Calculated properties

Compound & Symmetry & System & Theory & Remark & Result & observed \\
\hline
Ag2Ni5 & I4/mmm & - & HSE06 & doubtful: the cell isn't fully relaxed & density of states within about 0.2 eV of the Fermi level 0.448 states/eV per atom; spin polarisation near the Fermi level -52.03 %; largest spin moment on one atom 0.949 μB & - \\
tetragonal oxygen & P4$_{2}$/mnm & at a pressure of 4 GPa & rev-vdW-DF2 & - & largest spin moment on one atom 0.811 μB & - \\
orthorhombic Y$_{3}$Ni$_{3}$Sn & Cmcm & - & GGA-PBEsol & - & bulk modulus 94 GPa & - \\
AlCoF6 & R-3 & constrained to the IrAlF6 lattice & r²SCAN & - & net moment 0.5 μB per atom & - \\
tetragonal Zr$_{3}$GeO$_{8}$ & I$\bar{4}$2m & uniaxially strained by +1.6% along [001] & HSE06 & - & lattice constant a 4.988 Å; lattice constant c 10.62 Å; density 5.961 g/cm³; mean distance to the nearest neighbour 1.941 Å; shortest distance from Zr to its first shell of neighbours 2.038 Å; longest distance from Zr to its first shell of neighbours 2.221 Å & unstrained Zr3GeO8 (I-42m): a = 5.005, c = 10.55 Å (neutron diffraction) \\
hexagonal HfZrSiP & P$\bar{6}$m2 & - & WC & - & density of states within about 0.2 eV of the Fermi level 0.668 states/eV per atom & - \\
trigonal HgZn$_{5}$S$_{5}$Se & P3m1 & under uniaxial strain of -2.4% in the [0001] direction, other dimensions fixed & AM05 & - & onset of strong absorption (10 per μm) 3.066 eV; reflectance at 589 nm 22.83 %; refractive index at 589 nm 2.814; extinction coefficient at 589 nm 0.194; refractive index at 193 nm 2.460; extinction coefficient at 193 nm 1.857 & - \\
NbMoIr6 & P-6m2 & - & LAK & - & energy of formation -0.5 eV per atom & - \\
tetragonal HfAgGe$_{2}$ & P4/nmm & - & HSE06 & without LO-TO splitting & top optical phonon 209 cm⁻¹ & - \\
rhombohedral Sr$_{2}$SI$_{2}$ & R$\bar{3}$m & - & r2SCAN+D3(BJ) & - & calculated band gap 3.4 eV & - \\
monoclinic C$_{2}$H$_{6}$Cd & P2$_{1}$/c & at a pressure of 2 GPa & r2SCAN+D3(BJ) & doubtful & mean electron mass 0.70 electron masses & - \\
In8N3As4P & P3m1 & - & GGA-PBEsol & - & energy of formation 0.1 eV per atom & - \\
tetragonal Ta$_{3}$Si & I$\bar{4}$ & - & AM05 & - & density of states within about 0.4 eV of the Fermi level 0.664 states/eV per atom & - \\
hexagonal Nb$_{4}$LiAlC$_{2}$ & P$\bar{6}$m2 & with the lattice vectors of Nb$_{4}$ZnAlC$_{2}$ & BLYP & - & calculated band gap 0.0 eV & - \\
CuSn5Sb4 & I4/mmm & - & r²SCAN & - & density of states within about 0.2 eV of the Fermi level 0.504 states/eV per atom & - \\
monoclinic TaVSi$_{6}$C$_{8}$ & Pm & uniaxially strained by +3% along [100] & GGA-PBEsol & - & calculated band gap 0.0 eV & - \\
cubic Ba$_{3}$PbO$_{5}$ & P$\bar{4}$3m & - & r²SCAN & - & mean electron mass 0.51 electron masses & - \\
monoclinic Mn$_{3}$IrRhSe$_{8}$ & Cm & at a pressure of 4 GPa & GGA-PBEsol & not the ground state & volume 17 Å³ per atom & - \\
trigonal W$_{3}$VS$_{2}$Se$_{4}$Te$_{2}$ & P3m1 & - & PBEsol+SOC & - & net moment 0.1 μB per atom & - \\
tetragonal CdPt$_{5}$Pd$_{2}$ & I4/mmm & - & HISS & - & volume 15 Å³ per atom & - \\
monoclinic Ca$_{2}$CuF$_{8}$ & C2/m & +2% isotropic strain within the (010) plane & r²SCAN & - & net moment 0.1 μB per atom & - \\
monoclinic Co$_{4}$Cu$_{5}$Ni & P2/m & uniaxially strained by +0.8% along [100] & GGA-PBEsol & - & volume 11 Å³ per atom & - \\
trigonal Nb$_{5}$Mo & P$\bar{3}$m1 & - & GGA-PBEsol & - & lowest optical phonon at the zone centre (negative if imaginary) 144.5 cm⁻¹ & - \\
monoclinic HfZrNb$_{2}$O$_{8}$ & Cm & - & r²SCAN & - & volume 13 Å³ per atom & - \\
cubic palladium monoselenide & Fm$\bar{3}$m & - & HSE06 & - & calculated band gap 0.0 eV & PdSe (B34, P42/m): band gap 0.2 eV (polycrystal, thermal gap, n-type) \\
orthorhombic CoNiInSb & Pmma & -3% isotropic strain within the (100) plane & HSE06 & - & calculated band gap 0.0 eV & - \\
monoclinic VMnSe$_{5}$ & P2$_{1}$/m & with the lattice vectors of NbMnSe$_{5}$ & rVV10 & - & density of states within about 0.4 eV of the Fermi level 0.516 states/eV per atom; spin polarisation near the Fermi level 47.19 %; largest spin moment on one atom 3.161 μB & - \\
Na3CrI6 & P-31c & - & GGA-PBEsol & - & shear modulus (Hill average) 4.73 GPa; Young's modulus (Hill average) 12.74 GPa; elastic constant C11 20.34 GPa; elastic constant C12 13.07 GPa; elastic constant C13 9.83 GPa; elastic constant C33 19.48 GPa & - \\
cubic YAgCuPb & F$\bar{4}$3m & - & r²SCAN & - & density of states within about 0.2 eV of the Fermi level 0.325 states/eV per atom; mean Fermi velocity 8.847 10⁵ m/s; shear modulus (Hill average) 16.22 GPa; Young's modulus (Hill average) 45.48 GPa; elastic constant C11 85.21 GPa; elastic constant C12 73.50 GPa & - \\
TiWNiAl5 & P2 & +3% uniaxial strain along [010], other dimensions held & EAM (force field) & doubtful: it relaxed to a cell whose proportions differ from the given one's by over 8% & energy relative to the unstrained cell 5.864 meV/atom; uniaxial stress, positive in tension 3.460 GPa & - \\
orthorhombic BaSr$_{3}$O$_{8}$ & Fmmm & - & RS-DDH & - & calculated band gap 5.3 eV & - \\
rhombohedral IrCo$_{4}$Ni$_{2}$ & R3m & - & PBEsol+DMFT & - & largest lasting moment of a d shell in the paramagnet 0.906 μB; largest instantaneous moment of a d shell 1.654 μB; mass enhancement of the quasiparticles 2.187 & - \\